Calculated properties

formula  space group  theory  E_form [eV atom⁻¹]
La3Cs3Te5S  Cm  r2SCAN  -1.8
Ti3Te2  I4/mmm  RPA@r2SCAN  -0.6
ordered Rb0.5Cs0.25K0.25AgTe  C2/m  PBEsol+D3  -0.6
ZnZrSb2  Amm2  PBEsol  -0.4